Calculated properties

PBEsol on HSE06 geometries gives Co_Si in 4H-carborundum (4H polytype, charge -1, spin 2, on the hexagonal site of Si, about Cs symmetry, nucleus: Si with 4 C at 1.84 to 1.90 Å, 3.08 Å from the atom with the most spin) (remark: the ground state is unsure; not a gapped ground state in this method) a net spin on the atom (in its Voronoi cell) of 0.024 electrons.
LAK on r²SCAN geometries gives an O atom (bonded to 1 In, 1 Ga and 2 Zn; 2.66 Å from the defect) at an O vacancy holding one H (charge +1; as H on metal; the missing O was bonded to 2 Ga and 1 Zn; nearest metals Ga at 1.7 Å, Zn at 1.8 Å, Ga at 2.8 Å, Zn at 3.4 Å and Ga at 3.7 Å) in reduced-density amorphous InGaZnO4 (ρ = 5.24 g cm⁻³) (remark: such values missed their lab check; a learned potential made the glass; the structure isn't a minimum in HSE06; includes a lasting rearrangement of the glass) a quadrupole coupling C_Q of ¹⁷O of 2.67 MHz.
transition-state theory on r²SCAN+rVV10 gives the reaction Si-Si + HF → Si-F + H-Si of one molecule with one Si-Si bond in amorphous SiC:H with a hydrogen content of 42 at.% (simulation cell Si40C44H60) (at one 2.4 Å bond picked as typical, with the attacked Si bonded to 1 H, 1 C and 2 Si, and the leaving Si to 3 C and 1 Si at angles of 89°, 111° and 119° to the bond) (remark: not checked against measurements; the glass is a bond-switching model; other bonds change too; the highest of 2 saddles; no tunnelling or back reaction) a log10 of the prefactor in s⁻¹ (including the zero-point term, 900 °C) of 12.7.
r2SCAN predicts that the 84 O atoms in In-Ga-Zn oxide (amorphous, 1:1:4 metal atomic ratio) (defect-free, quenched sample 3) (remark: such values missed their lab check; a learned potential made the glass) has a mean size of the quadrupole coupling C_Q of ¹⁷O (over all) of 3.09 MHz, a mean size of the quadrupole coupling C_Q of ¹⁷O (over the 21 bonded to 3 metals) of 4.63 MHz and a mean size of the quadrupole coupling C_Q of ¹⁷O (over the 63 bonded to 4 metals) of 2.57 MHz.
ωB97M-V without VV10//ωB97X-D3(BJ) gives gaseous ScCl2(NCO) (name: dichloro(isocyanato)scandium) (remark: not checked against measurements) a mean static electronic polarizability of 12.6 Å³.
HSE06 on r²SCAN geometries predicts that an O atom (neighbours Zn at 1.88 Å (which has 4 O), Zn at 2.02 Å (3 O), Zn at 2.05 Å (4 O), In at 2.24 Å (5 O); 2.55 Å from the defect) at interstitial H (charge 0; as H on metal; nearest metals Zn at 1.6 Å, Zn at 2.1 Å, Zn at 2.8 Å, Zn at 3.2 Å and In at 3.3 Å) in In-Ga-Zn oxide (amorphous, 1:1:2 metal atomic ratio) (remark: a learned potential made the glass; the structure isn't a minimum in HSE06; this form is never the stable one in HSE06) has a net s spin on the atom (in its PAW sphere) of 0.006 electrons and a net p spin on the atom (in its PAW sphere) of 0.137 electrons.
transition-state theory on RPBE//r²SCAN+rVV10 gives the reaction H2 → H* + H* (dissociative adsorption) on clean (111) surface of Cu (0.88 nm² cell) (remark: r2SCAN+rVV10 missed its lab check on barriers) a log10 of the rate of crossing the barrier in s⁻¹ (from the gas at 1 Torr, per free site, 100 °C) of -5.8, a log10 of the rate of crossing the barrier in s⁻¹ (from the gas at 1 Torr, per free site, 200 °C) of -3.7, a log10 of the rate of crossing the barrier in s⁻¹ (from the gas at 1 Torr, per free site, 300 °C) of -2.3 and a log10 of the rate of crossing the barrier in s⁻¹ (from the gas at 1 Torr, per free site, 400 °C) of -1.3.
scalar-relativistic ωB97M-V predicts that an isolated neutral Rb–Bi atom pair (lowest electronic state found, relative to the separate atoms) (remark: not checked against measurements; lacks spin-orbit coupling, which matters here) has an interaction energy (3 Å apart) of -0.825 eV.
r2SCAN gives interstitial Be in diamond cubic Si (Fd-3m) (in its lowest form at each charge) a relaxation volume (charge +2, Fermi level at the valence band top) of 4.0 Å³, a relaxation volume (charge +2, Fermi level at the conduction band bottom) of -1.7 Å³, a slope of the formation energy with tensile biaxial strain in the (001) plane (charge +2, Fermi level at the valence band top) of -31 meV/% and a slope of the formation energy with tensile strain under uniaxial stress along [110] (charge +2, Fermi level at the valence band top) of -14 meV/%.
r2SCAN gives a Zn atom (neighbours O at 1.94, 2.03 and 2.07 Å; H at 1.72 and 1.77 Å; nearest metal Zn at 2.82 Å; 1.72 Å from the defect) at an O vacancy holding two H (charge +1; as two H on metals; the missing O was bonded to 4 In and 1 Zn; nearest metals Zn at 1.9 Å, In at 2.4 Å, In at 2.6 Å, In at 2.8 Å and In at 2.8 Å) in amorphous oxide of In and Zn in the atomic ratio 5:1 (remark: a learned potential made the glass; the structure isn't a minimum in HSE06; this form is never the stable one in HSE06) a net s spin on the atom (in its PAW sphere) of -0.013 electrons, a net p spin on the atom (in its PAW sphere) of -0.006 electrons and a net d spin on the atom (in its PAW sphere) of 0.070 electrons.
collision-limit rate theory on PBE0-D3(BJ)//ωB97X-D3(BJ) predicts that the ligand-exchange pathway from RhCl(PF3)2 + BH3 to RhH(PF3)2 + BH2Cl in the gas phase (remark: not checked against measurements; no saddle was found, and the real rate may be far lower; the pair may be trapped as a complex) has a log10 of an upper bound on the rate constant in cm³ molecule⁻¹ s⁻¹ (100 °C, high-pressure limit) of -9.2, a log10 of an upper bound on the rate constant in cm³ molecule⁻¹ s⁻¹ (200 °C, high-pressure limit) of -9.2, a log10 of an upper bound on the rate constant in cm³ molecule⁻¹ s⁻¹ (300 °C, high-pressure limit) of -9.1 and a log10 of an upper bound on the rate constant in cm³ molecule⁻¹ s⁻¹ (400 °C, high-pressure limit) of -9.1.
LAK on r²SCAN geometries gives a Zn atom (with a share of the trapped electrons; neighbours O at 1.92, 1.92 and 1.98 Å; nearest metal Ga at 2.51 Å; 4.36 Å from the defect) at an O vacancy holding one H (charge -1; as H on metal; the missing O was bonded to 2 In, 1 Ga and 1 Zn; nearest metals In at 2.0 Å, In at 2.2 Å, Ga at 2.2 Å, Zn at 2.3 Å and Ga at 3.5 Å) in In-Ga-Zn oxide (amorphous, 1:3:2 metal atomic ratio) (remark: such values missed their lab check; a learned potential made the glass; metals trap two of the electrons, and in HSE06 such forms are almost never as stable as charge +1) a quadrupole coupling C_Q of ⁶⁷Zn of -13.0 MHz and a field-gradient asymmetry η of 0.12.
optB88-vdW//r²SCAN+rVV10 predicts that the reaction Mo(MeCp)(CO)2(NO) → O* + C8H7MoNO2* (Mo(MeCp)(CO)2(NO) = dicarbonyl(methylcyclopentadienyl)(nitrosyl)molybdenum) at a full inhibitor layer of butanethiol (bound by BuSH → C4H9S* + ½ H2; 5.9 per nm²), less one molecule per cell, on bare molybdenum(110) (1.54 nm² cell) (remark: not checked against measurements; the inhibitors move aside, over an unknown barrier; the top may be a constrained point on the way into the layer) has a transition-state energy (relative to the separated reactants) of 0.54 eV and a shift of the transition-state energy by the inhibitor (inhibited less uninhibited surface, each at its best site) of 6.52 eV.
r2SCAN gives an O atom (bonded to 3 In and 1 Zn; 3.70 Å from the defect) at interstitial H (charge +1; as a hydroxyl; nearest metals In at 2.6 Å, In at 2.6 Å, In at 2.7 Å, In at 2.8 Å and In at 2.8 Å) in amorphous oxide of In and Zn in the atomic ratio 1:1 (remark: such values missed their lab check; a learned potential made the glass; includes a lasting rearrangement of the glass) a quadrupole coupling C_Q of ¹⁷O of 1.66 MHz and a field-gradient asymmetry η of 0.61.
DLPNO-CCSD(T)/CBS//B3LYP-D4 plus ωB97M-V/SMD solvation gives the aqueous cleavage of the Si-Si bond of SiH(OH)2-SiH3 (a cluster model of silicon) by water (3 further explicit waters, in pure water, direct path with no adduct) (remark: this method missed its lab check; the change with temperature is unreliable) a log10 of the Eyring rate per bond in s⁻¹ (80 °C, in pure water) of -4.4 and a log10 of the Eyring rate per bond in s⁻¹ (160 °C, in pure water) of -2.8.
PBEsol gives diffusion of interstitial indium in hafnium(IV) oxide (Pca21, No. 29) (path: the lowest for long-range travel along one line, charge +1) (remark: a rival form or path lies close; not checked against measurements) a migration volume (positive if pressure raises the barrier) of 4.8 Å³, a slope of the migration barrier with tensile biaxial strain in the (001) plane of -222 meV/% and a slope of the migration barrier with tensile strain under uniaxial stress along [100] of -165 meV/%.
HSE06 ΔSCF predicts that a Si atom (bonded to 3 O at 1.61 to 1.67 Å and 1 Si at 2.31 Å; 1.4 Å from the defect's centre; 0.8 Å into the amorphous SiO2 from the interface) at an O vacancy (charge 0; 1.7 Å into the amorphous SiO2 from the interface) in a stack of bilayer of a-Al2O3 on top of a-SiO2 (remark: atoms' shifts narrowly missed their lab check; one small model of the interface; the frozen core made Si's shifts 12% too large in test molecules) has a core-level Si 2p binding-energy shift (relative to the same atom without the defect) of -0.62 eV.
transition-state theory on optB88-vdW//r²SCAN+rVV10 gives the reaction O-H* + Ru(C6H6)(chd) → O-Ru(C6H6)(chd·H)* (Ru(C6H6)(chd) = (benzene)(1,3-cyclohexadiene)ruthenium) at a full inhibitor layer of bis(dimethylamino)dimethylsilane (bound by SiMe2(NMe2)2 + H* → SiC4H12N* + C2H7N; 2.1 per nm²), less one molecule per cell, on amorphous SiO2 with 4.1 OH/nm² (1.45 nm² cell, gas at 10 Pa) (remark: not checked against measurements; from a constrained structure, not a true saddle; one patch of a glass that a learned potential made; the reference layer relaxed to a lower form; the slab has a lower form; with estimated vibrations) a Arrhenius activation energy of the reaction from the adsorbed state (250 °C) of 1.87 eV, a log10 of the rate constant of the reaction from the adsorbed state in s⁻¹ (250 °C) of -5.5, a log10 of the reverse rate constant in s⁻¹ (250 °C) of 0.6 and a log10 of the forward rate per site in s⁻¹, ignoring the reverse reaction (250 °C) of -9.9.
ωB97X-D3(BJ) gives gaseous OsCl⁺ (quintet, cation of: osmium monochloride) a Os-Cl distance of 2.128 Å.
transition-state theory with Eckart tunneling on ωB97M-V//ωB97X-D3(BJ) gives the gas-phase reaction Zr(N(CH3)2)4 + cyclo[CH2SiH2CH2SiH2] → Zr(CH2SiH2CH2SiH2N(CH3)2)(N(CH3)2)3 (second reactant: a molecular model of a carbosilane ring of two Si; surface modeled: a low-k organosilicate) (remark: not checked against measurements; another of the model's groups binds in the highest saddle, which may lie too low) a log10 of the rate constant in cm³ molecule⁻¹ s⁻¹ (100 °C, high-pressure limit) of -21.0, a log10 of the rate constant in cm³ molecule⁻¹ s⁻¹ (200 °C, high-pressure limit) of -20.1, a log10 of the rate constant in cm³ molecule⁻¹ s⁻¹ (300 °C, high-pressure limit) of -19.5 and a log10 of the rate constant in cm³ molecule⁻¹ s⁻¹ (400 °C, high-pressure limit) of -19.0.
LAK on r²SCAN geometries gives an In atom (bonded to 5 O; 2.99 Å from the defect) at interstitial H (charge -1; as H on metal; nearest metals In at 1.9 Å, In at 1.9 Å, In at 2.8 Å, In at 3.0 Å and In at 3.3 Å) in amorphous oxide of In and Ga in the atomic ratio 2:1 (remark: such values missed their lab check, which had only other elements; a learned potential made the glass; usually not the lowest form at this charge; includes a lasting rearrangement of the glass) a quadrupole coupling C_Q of ¹¹⁵In of -126 MHz.
harmonic transition-state theory on rev-vdW-DF2 gives Zn(C2H5)* + RhCl(CO)2* → Zn(C2H5)Cl* + Rh(CO)2* on Rh(111) (remark: this method missed its lab check on barriers; no saddle was found on the path; a reactant or product has no intact minimum) a log10 of the forward rate constant in s⁻¹ (200 °C, per site at unit coverages) of 11.5, a log10 of the forward rate constant in s⁻¹ (300 °C, per site at unit coverages) of 11.8 and a log10 of the forward rate constant in s⁻¹ (400 °C, per site at unit coverages) of 12.0.
PBE0-D3(BJ)/SMD//B3LYP-D4 gives the scission of the germanium–oxygen bond in Ge(OH)3-OSi(OH)3 (a molecular model for the oxide of SiGe) by HCl in water (3 further explicit waters, etchant at 1 mol/L, its parts already together, associative path) (remark: this method missed its lab check; the change with temperature is unreliable) a log10 of the Eyring rate per bond in s⁻¹ (80 °C, 1 mol/L of preassociated etchant) of 7.3.
ωB97X-D3(BJ) gives gaseous Sb(OMe)⁺ (doublet, cation of: methoxoantimony) a Hirshfeld charge on the Sb atom of 0.94 e, a Hirshfeld charge on the methoxo ligand of 0.06 e, a Hirshfeld spin population on the Sb atom of 0.92 and a Hirshfeld spin population on the methoxo ligand of 0.08.